DFT-r2SCAN predicts that Rb4Ir4Pt4Ge3SiAs4 (P4mm, tetragonal) has an atomic volume of 23.2 Å3/atom.
DFT-r2SCAN gives CoNiGeAs (Pmn21) a heat of formation of -0.21 eV atom⁻¹.
r2SCAN+rVV10 gives CsRbInAlSe4 (P4/nbm, tetragonal) an elastic shear modulus of 15 GPa and an E of 39 GPa.
QSGW with the vertex gives AgIn3Te2Se3 (P1, triclinic) a vertex-corrected QSGW band gap of 1.46 eV and a smallest direct gap in vertex-corrected quasiparticle self-consistent GW of 1.46 eV.
DFT-r2SCAN predicts that the (10-12) surface of ZnZr4N3 (P63/mmc) has an E_surf of 1.97 J/m^2.
DFT-r2SCAN predicts that Ga2PBr3 (I-42d, tetragonal) has a heat of formation of -0.78 eV atom⁻¹.
DFT-PBEsol gives Ta2W9As (P4/nmm) an elastic shear modulus of 136 GPa and an E of 347 GPa.
r2SCAN+rVV10 gives Sn2Ge3Si14 (C2221, orthorhombic) a density ρ of 3.38 g/cm³, a ΔE vs. competing phases of 50 meV per atom and a cohesive energy E_c of 4.50 eV atom⁻¹.
DFT-r2SCAN gives BaTa12S8 (C2, monoclinic) a surface energy γ of the lowest-energy face in its most stable termination of 0.22 J/m^2 and a work function ϕ of the energetically favoured termination of the easiest-to-form crystal face of 4.88 eV.
DFT-r2SCAN predicts that 6H-perovskite Ba3DyRu2O9 (remark: 4f moments left out) has a net magnetization of 0.00 μB per atom.
r2SCANh gives YHf2ZrN5 (Cmcm, orthorhombic) an atomic volume of 12.6 Å3/atom.
DFT-HSE06 predicts that Li2HgBr4 (Fd-3m, cubic) has a computed min. direct gap of 2.87 eV and a computed E_gap with SO coupling of 2.71 eV.